Calculated properties

According to r²SCAN, In₄Ag₃Ba₂Ge [#115] has a plasma frequency of 4.09 eV, a Fermi-surface rms average of vF of 5.60 ×10⁵ m/s, a figure of merit ρ0λ of 17.4 ×10⁻¹⁶ Ω m², a smallest principal plasma frequency of 2.61 eV, a largest principal value of ωp of 4.65 eV and a product of bulk resistivity and mean free path (ρ0λ) along the optimal axis of 13.7 ×10⁻¹⁶ Ω m². According to r²SCAN, Ba₆Te₄O₁₂Cl₄ [#12] has an energy above hull (E_hull) of 0.0 meV atom⁻¹, a cohesive energy per atom of 4.65 eV atom⁻¹, a mass per unit volume of 4.95 g/cm3 and a SOC-corrected formation energy of -2.313 eV atom⁻¹. At the r2SCAN+rVV10 level, C₆H₄CuN₆O₂ [#11] shows a bulk modulus B0 of 25 GPa. According to r²SCAN, Pt₂P [#36] has a formation energy from the elements of -0.36 eV atom⁻¹. At the r2SCAN+rVV10 level, Bi₂InAu₄Sb [#139] shows a second-order elastic constant C11 of 174 GPa, a second-order elastic constant C12 of 41.1 GPa, a second-order elastic constant C13 of 42.3 GPa, a second-order elastic constant C33 of 173 GPa, a second-order elastic constant C44 of 4.7 GPa and a second-order elastic constant C66 of 1.3 GPa. At the r²SCAN level, IrNiHf [#194] shows a second-order elastic constant C11 of 353 GPa, a second-order elastic constant C12 of 224 GPa, a second-order elastic constant C13 of 127 GPa, a second-order elastic constant C33 of 443 GPa and a second-order elastic constant C44 of 69.9 GPa. At the r2SCAN+rVV10 level, HgCuTlBr₄ [#11] shows a formation energy from the elements of -0.58 eV atom⁻¹. According to r²SCAN, AcY₂S₄ [#63] has an Y 4d contribution to N(EF) in states per eV per Y atom of 0.55, an Ac 6d contribution to N(EF) in states per eV per Ac atom of 0.33, an Ac 5f contribution to N(EF) in states per eV per Ac atom of 0.090 and a S 3p contribution to N(EF) in states per eV per S atom of 0.039. According to r²SCAN, TiAuAl [F-43m] has a calculated energy gap of 0.85 eV. According to r²SCAN, AgPtMg₃ [#63] has a L* (CIELAB colour) of 85, an a* coordinate in CIELAB color space of 2, a CIELAB yellow-blue coordinate b* of 1 and a C* of 2. At the r²SCAN level, La4Zn3Ge [P4/mmm] shows an electron occupation of the 4s subshell per germanium atom of 1.3, a Ge 4s-band center vs. EF (occupied states) of -7.96 eV, an electron occupation of the 4p subshell per germanium atom of 2.8 and a Ge 4p-band center vs. EF (occupied states) of -1.71 eV. At the HSE level, MnCd₄Te₄Se [#82] shows a calculated smallest direct band-gap energy Eg,dir of 1.85 eV and a calculated electronic band gap Eg with SOC included of 1.66 eV. At the r²SCAN level, K2SrTiO4 [Pmn21] shows a VB1–VB2 splitting of 0.00 eV. At the r²SCAN level, TiRh3Ga2 [Cmmm] shows a modulus of rigidity of 68.1 GPa, a Young's modulus of elasticity of 184 GPa, a negative ratio of transverse to axial strain of 0.35, a mass per unit volume of 9.85 g/cm3, a hydrostatic bulk modulus of 211 GPa and a universal anisotropy index A^U of 1.8. At the r²SCAN level, C16H20O2P2 [P21/c] shows a non-SOC r2SCAN band gap of 2.78 eV. At the r²SCAN level, Au₃Y₂Ca [#123] shows a ratio of absorption cross-section to particle volume for a small sphere suspended in water at wavelengths of 400 to 700 nm of 34 μm²/μm³ and a ratio of absorption cross-section to particle volume for a small sphere suspended in water at wavelengths of 700 to 1350 nm of 5.4 μm²/μm³.